{"compound": "Ge2N8Si3Sn", "space_group": "Pm", "method": "DFT-r2SCAN", "mean electronic relative permittivity": 4.544, "long-wavelength refractive index (mean over directions)": 2.132}